compound, symmetry, system, theory, remark, result
Pd2Sc, #227, -, DFT-LDA, -, density of electronic states g(E) within roughly 0.2 eV on either side of the Fermi level 0.702 states/eV per atom
In2AgAu3, #156, -, HSE06 hybrid DFT, -, density of electronic states g(E) within roughly 0.2 eV on either side of the Fermi level 0.238 states/eV per atom
Al2MnFe4, #166, under an applied pressure of 2 GPa, MS-B86bl, -, density of electronic states g(E) within roughly 0.2 eV on either side of the Fermi level 0.615 states/eV per atom; spin polarization ratio near the Fermi energy -16.83 %; largest local spin magnetic moment μ_spin 2.761 Bohr magnetons
TaPtS4, P2/m, -, HSE06+D3(BJ), -, density of electronic states g(E) within roughly 0.2 eV on either side of the Fermi level 0.429 states/eV per atom
CrCo4Ga3, Pmmm, -, r2SCAN meta-GGA, doubtful, density of electronic states g(E) within roughly 0.2 eV on either side of the Fermi level 0.525 states/eV per atom; spin polarization ratio near the Fermi energy 63.85 %; largest local spin magnetic moment μ_spin 2.468 Bohr magnetons
CrMo2W2N5, #156, -, TPSS, -, density of electronic states g(E) within roughly 0.2 eV on either side of the Fermi level 0.673 states/eV per atom
Co5Si3, Cmmm, on the lattice of Co5Ge3, DFT-LDA, -, density of electronic states g(E) within roughly 0.2 eV on either side of the Fermi level 0.695 states/eV per atom; largest local spin magnetic moment μ_spin 0.000 Bohr magnetons
NiMnZr8, #12, uniaxial strain ε = -0.75% along [010], DFT (PBEsol), -, density of electronic states g(E) within roughly 0.2 eV on either side of the Fermi level 1.208 states/eV per atom; ΔE vs. the undeformed cell 0.445 meV/atom; uniaxial stress (tension positive) -1.011 GPa